Computed values

According to r2SCAN+rVV10, Pnma SrZnO2(001) on C2/c Nb2O5(100) has a work of separation of 1.83 J/m², a shortest distance across of 1.93 Å and an interface dipole of -1.78 eV. At the r2SCAN+rVV10 level, Al(111) on TaSi2(11−21) (C40 structure) shows a work of separation of 2.64 J/m², a work of adhesion (at most twice the metal's surface energy) of 2.06 J/m², a contact angle of 0 degrees and a spacing of 1.94 Å. At the r2SCAN+rVV10 level, the Nb(110)–Ti-terminated Ti₃AlC₂(0001) (312 MAX type) interface shows a work of separation of 4.39 J/m², a work of adhesion (at most twice the metal's surface energy) of 4.39 J/m², a contact angle of 39 degrees and a spacing of 2.55 Å. According to r2SCAN+rVV10, cubic BAs(110) on a cubic SrCl₂(111) substrate has a work of separation of 0.26 J/m², a shortest distance across of 1.93 Å and an interface dipole of 0.96 eV. At the r2SCAN+rVV10 level, perovskite GdScO₃(100) on an orthorhombic perovskite NaMgF₃(001) substrate shows a work of separation of 2.19 J/m², a shortest distance across of 1.99 Å and an interface dipole of 0.52 eV. At the r2SCAN+rVV10 level, orthorhombic TiSi(210) on a tetragonal WSi₂(001) substrate shows a work of separation of 2.65 J/m², a shortest distance across of 2.26 Å and a contact potential of -0.14 eV. According to r2SCAN+rVV10, hexagonal Ta₂AlC(0001) on a cubic YP(100) substrate has a work of separation of 2.84 J/m², a shortest distance across of 2.55 Å and a contact potential of 1.14 eV. According to r2SCAN+rVV10, hexagonal WC(101̄0) on a tetragonal CdZnTe₂(001) [zincblende (100)] substrate (remark: this method failed a lab check: work of separation) has a work of separation of 0.81 J/m². According to r2SCAN+rVV10, cubic ScS(100) on a half-Heusler YPtSb(110) substrate (remark: this method failed a lab check: work of separation) has a work of separation of 1.32 J/m². According to r2SCAN+rVV10, tetragonal Ga₂AsP(100) [zincblende (110)] on a tetragonal SnO(001) substrate has a work of separation of 0.52 J/m², a shortest distance across of 2.73 Å and an interface dipole of 0.84 eV. According to r2SCAN+rVV10, rhombohedral LaCuO₃(112̄0) on a rhombohedral LaAlO₃(101̄4) substrate (remark: this method failed a lab check: work of separation) has a work of separation of 3.21 J/m². At the r2SCAN+rVV10 level, tetragonal AlGaAs₂(100) [zincblende (110)] on a fluorite CaF₂(110) substrate shows a work of separation of 1.09 J/m², a shortest distance across of 1.82 Å and an interface dipole of 3.27 eV. According to r2SCAN+rVV10, monoclinic Ta₂O₅(110) on an orthorhombic Na₂S₅(001) substrate has a work of separation of 0.73 J/m², a shortest distance across of 2.31 Å and an interface dipole of 0.39 eV. At the r2SCAN+rVV10 level, monoclinic Nb₂Se₃(101̄) on a cubic AuZn(100) substrate shows a work of separation of 1.01 J/m², a shortest distance across of 2.43 Å and a contact potential of 0.39 eV. At the r2SCAN+rVV10 level, P-4m2 Ga2AsP(001) [zincblende (100)] on Fd-3m MgIn2S4(100) shows a work of separation of 0.71 J/m², a shortest distance across of 2.20 Å and an interface dipole of -0.60 eV. At the r2SCAN+rVV10 level, I4/mmm Gd2BiO2(001) on P63/m Si3N4(10-10) (remark: this method failed a lab check: work of separation) shows a work of separation of 2.94 J/m². At the r2SCAN+rVV10 level, hexagonal V₂AlC(0001) on an orthorhombic BaGeO₃(001) substrate (remark: this method failed a lab check: work of separation) shows a work of separation of 1.81 J/m². At the r2SCAN+rVV10 level, the NiAl(110)–LiF(110) (rock salt type) interface (remark: this method failed a lab check: a work of adhesion's change between two substrates) shows a work of separation of 0.62 J/m², a work of adhesion (at most twice the metal's surface energy) of 0.62 J/m² and a contact angle of 134 degrees. According to r2SCAN+rVV10, hexagonal TaSi₂(101̄0) on a tetragonal W₅Si₃(110) substrate has a work of separation of 4.28 J/m², a shortest distance across of 2.40 Å and a contact potential of -0.78 eV. At the r2SCAN+rVV10 level, MoSi2-type TaNi₂(110) on a rhombohedral Bi₃Se₄(0001) substrate shows a work of separation of 1.72 J/m², a shortest distance across of 2.42 Å and a contact potential of 0.12 eV. According to r2SCAN+rVV10, zircon-type HfSiO₄(100) on a tetragonal AgInSe₂(101) substrate has a work of separation of 0.44 J/m², a shortest distance across of 2.22 Å and an interface dipole of -0.04 eV. At the r2SCAN+rVV10 level, Heusler Co₂MnGe(111) on a rhombohedral RbErS₂(0001) substrate (remark: this method failed a lab check: work of separation) shows a work of separation of 0.46 J/m². At the r2SCAN+rVV10 level, Fm-3m La(111) on R-3m AgScO2(01-12) (remark: this method failed a lab check: work of separation) shows a work of separation of 2.89 J/m². At the r2SCAN+rVV10 level, tetragonal MnIr(110) on a cubic Co₂MnSi(110) substrate shows a work of separation of 4.60 J/m², a shortest distance across of 2.38 Å and a contact potential of 0.05 eV.